Simulation summary

the gas-phase oxidative addition Ru(Me-amd)2(CO) + CH3OH → RuH(Me-amd)2(CH3O)(CO), Me-amd: N,N'-dimethylacetamidinate
functional: ωB97X-D3(BJ)
remark: the path may end in a higher isomer of the product
O-H distance (broken bond, in the product): 3.33 Å
O-H Mayer bond order (broken bond, in the product): 0.00
Ru-O distance (new bond in the product): 2.01 Å
Ru-O Mayer bond order (new bond in the product): 0.69
Ru-H distance (new bond in the product): 1.56 Å
Ru-H Mayer bond order (new bond in the product): 0.75

TS of the oxidative addition Ir(CH2CHCH2)(CO)2(g) + CH3OH(g) → IrH(CH2CHCH2)(CH3O)(CO)2(g), on the S = 0 spin surface
functional: ωB97X-D3(BJ)
O-H distance (breaking bond): 1.41 Å
O-H Mayer bond order (breaking bond): 0.32
Ir-O distance (forming bond): 2.18 Å
Ir-O Mayer bond order (forming bond): 0.41
Ir-H distance (forming bond): 1.64 Å
Ir-H Mayer bond order (forming bond): 0.60